Simulation summary

When matlockite-type EuIF is calculated with r2SCAN+U, the average spin moment ms per Eu site including the moments it induces is 6.98 μB.
When PuTlRb2Cl6 (P21/c) is calculated with r2SCAN+rVV10, the V/N is 33.1 Å³ per atom.
When Ga8Rh3Sc3 (Immm) is calculated with DFT-r2SCAN, the avg. Bader charge (Sc) is 1.58 e, the avg. Bader charge (Rh) is -0.99 e and the avg. Bader charge (Ga) is -0.22 e.
We ran DFT-r2SCAN on AlW2B2 (P4/mbm) and found that its elastic constant C11 is 505 GPa, its elastic constant C12 is 204 GPa, its elastic constant C13 is 196 GPa, its elastic constant C33 is 535 GPa, its elastic constant C44 is 223 GPa and its elastic constant C66 is 130 GPa.
We ran DFT-HSE06 on Ti6Sr2O13 (C2/m) and found that its calculated VBM–CBM gap is 1.39 eV.
We ran r2SCAN+rVV10 on PaAcSr2P4 (P2/m) and found that its calculated VBM–CBM gap is 0.53 eV.
When Ga2RhCa2 (C2/m) is calculated with DFT-r2SCAN, the real relative permittivity (n² − k²) at 633 nm is -4.9 and the optical dielectric constant (imaginary part, 633 nm) is 16.
We ran DFT-r2SCAN on UBeRbS4 (P21/m) and found that its electron effective mass along the a axis is 0.89 m_0 and its me* along b is 16 m_0.
We ran DFT-r2SCAN on Rh2CaGeP (I4mm) and found that its bulk modulus is 123 GPa.
We ran DFT-r2SCAN on GaAgS2 (Pmn21) and found that its electron effective mass along the a axis is 0.11 m_0, its electron effective mass me* along the c direction is 0.18 m_0 and its me* along b is 0.20 m_0.
We ran r2SCAN shifted to the HSE06 gap+SOC on ordered Sr0.5Ca0.5PbCl4 (P2/m) and found that its direct optical absorption onset E_onset at 1 μm⁻¹ is 4.29 eV, its calculated absorption onset relative to the band gap is 0.41 eV, its direct optical absorption onset E_onset at 10 μm⁻¹ is 4.48 eV, its linear absorption coefficient (direct transitions, 589 nm) is 0.00 per μm and its ideal solar cell efficiency η (thickness L = 0.5 μm, direct absorption) is 0.0 %.
We ran r2SCAN shifted to the HSE06 gap+SOC on BiMgRb (P4/nmm) and found that its refractive index for 589 nm light polarised normal to the c axis is 3.52 and its refractive index nc at 589 nm is 3.38.
We ran DFT-r2SCAN on Sn2Sc6O (Fm-3m) and found that its L* value is 69, its CIELAB red-green coordinate a* is 1, its b* value is -2 and its CIELAB chroma C* is 3.
We ran r2SCAN+rVV10 on LiEuSb (Pnma) and found that its avg. Bader charge (Li) is 0.85 e, its avg. Bader charge (Eu) is 1.26 e and its avg. Bader charge (Sb) is -2.11 e.
When Ni2CrV3(PO4)6 (P1) is calculated with r2SCAN+U, the occupation n_3d per Ni atom is 8.2, the nickel 3d band centre (filled states only, valence band top at zero) is -4.59 eV, the occupation n_3d per Cr atom is 4.0, the chromium 3d band centre (filled states only, valence band top at zero) is -3.29 eV, the occupation n_3d per V atom is 3.0 and the vanadium 3d band centre (filled states only, valence band top at zero) is -3.89 eV.
We ran DFT-r2SCAN on AlPtPdNi (Pmmm) and found that its real relative permittivity (n² − k²) at 633 nm is -7.6 and its optical dielectric constant (imaginary part, 633 nm) is 32.
When ZnY6S5 (C2/m) is calculated with DFT-r2SCAN, the avg. Bader charge (Y) is 1.72 e, the avg. Bader charge (Zn) is -2.10 e and the avg. Bader charge (S) is -1.65 e.
When LuNb3P6O24 (R3) is calculated with DFT-HSE06, the calculated min. direct gap is 4.60 eV, the calculated band gap with SOC is 4.57 eV and the calculated lowest direct bandgap including spin-orbit interaction is 4.57 eV.
We ran r2SCAN+rVV10 shifted to the HSE06 gap on C11H17Br2N3Zn (P-1) and found that its direct optical absorption onset E_onset at 1 μm⁻¹ is 3.78 eV, its calculated absorption onset relative to the band gap is 0.25 eV, its direct optical absorption onset E_onset at 10 μm⁻¹ is 3.99 eV, its linear absorption coefficient (direct transitions, 589 nm) is 0.00 per μm and its ideal solar cell efficiency η (thickness L = 0.5 μm, direct absorption) is 0.6 %.
We ran r2SCAN+U on Cu2Tl2RbF7 (I4/mmm) and found that its nearest-neighbour bond length d(Cu–F) is 1.87 Å, its nearest-neighbour bond length d(Tl–F) is 2.83 Å and its nearest-neighbour bond length d(Rb–F) is 2.87 Å.
When AgTlF2 (Amm2) is calculated with r2SCAN shifted to the HSE06 gap, the calculated absorption onset relative to the band gap is 0.19 eV, the direct optical absorption onset E_onset at 10 μm⁻¹ is 2.55 eV, the linear absorption coefficient (direct transitions, 589 nm) is 0.00 per μm and the ideal solar cell efficiency η (thickness L = 0.5 μm, direct absorption) is 13.0 %.
When Pr2BiN (P4/nmm) is calculated with r2SCAN+rVV10, the occupation n_5d per Pr atom is 1.7, the praseodymium 5d band centre (filled states only, Fermi level at zero) is -2.45 eV, the occupation n_6s per Bi atom is 1.7, the bismuth 6s band centre (filled states only, Fermi level at zero) is -10.41 eV, the occupation n_6p per Bi atom is 3.8 and the bismuth 6p band centre (filled states only, Fermi level at zero) is -1.84 eV.
We ran r2SCAN+rVV10 on SnTeSe (Pnma) and found that its tellurium 5p band centre (filled states only, Fermi level at zero) is -3.07 eV, its occupation n_4p per Se atom is 4.5 and its selenium 4p band centre (filled states only, Fermi level at zero) is -3.28 eV.
When DyAuIn (P-62m) is calculated with DFT-r2SCAN, the R at λ = 450 nm is 48 %, the R at λ = 550 nm is 59 %, the R at λ = 633 nm is 55 % and the R at λ = 650 nm is 56 %.